{"compound": "Mo4Co3Ni3", "space_group": "P3m1", "method": "optPBE-vdW", "DOS near EF (about ±0.2 eV) [states/eV per atom]": 1.094, "near-EF spin polarization [%]": -31.97, "highest spin moment of any atom [μ_B]": 1.684}
{"compound": "VZn", "space_group": "P4/nmm", "method": "MACE-MPA-0 (machine-learned potential)", "V/N [Å^3/atom]": 13.4}
{"compound": "ThBi", "space_group": "R-3m", "method": "DFT-PBEsol", "V/N [Å^3/atom]": 29.9}
{"compound": "Ru2Co4Ag", "space_group": "R3m", "method": "DFT-r2SCAN", "remark": "doubtful: it includes the strain energy of another functional's geometry", "formation enthalpy [eV/atom]": 0.27}
{"compound": "Sr3SnHf2O9", "space_group": "P4/mmm", "system": "pressurized to 1.5 GPa", "method": "DFT-r2SCAN", "calculated bandgap [eV]": 3.88}
{"compound": "Lu2C2N4O", "space_group": "C2/c", "system": "cell parameters taken from La2C2N4O", "method": "DFT-HSE06", "calculated bandgap [eV]": 4.43}
{"compound": "SbGaO2Se", "space_group": "P4mm", "system": "-0.75% biaxial strain in the (001) plane", "method": "PBEsol+D3(BJ)", "V/N [Å^3/atom]": 16.0}
{"compound": "SnPt2SeS2", "space_group": "C2/m", "method": "DFT-PBEsol", "lattice constant a [Å]": 13.25, "lattice constant b [Å]": 7.117, "length of lattice vector c [Å]": 5.088, "density ρ [g/cm3]": 9.042, "mean nearest-neighbor separation [Å]": 2.452, "lattice parameter β (conventional cell) [°]": 93.28}